Formula & Space group & Case & Functional & Result \\
\hline
BaSr2Co3O6 & C2 & - & DFT-HSE06 & calculated density 5.127 g/cc; avg. NN distance r$_{NN}$ 2.083 Å; lattice parameter a 10.01 Å; lattice parameter b 5.715 Å; c-axis lattice parameter 6.632 Å; conventional-cell β 90.92 degrees \\
Hf$_5$Ta$_2$ & No. 12 & lattice parameters set to Ta$_2$Nb$_5$ values & DFT-PBEsol & electronic density of states near the Fermi level (within about 0.2 eV) 1.232 states/eV per atom \\
Ga$_4$Ni$_5$Mn & No. 123 & - & WC & electronic density of states near the Fermi level (within about 0.2 eV) 0.528 states/eV per atom; spin polarization near the Fermi level -11.00 %; largest local spin magnetic moment μ$_{spin}$ 3.619 μ_B \\
Pb2Sn2MgS5 & R3m & at 2 GPa & DFT (LDA) & electronic density of states near the Fermi level (within about 0.2 eV) 0.024 states/eV per atom \\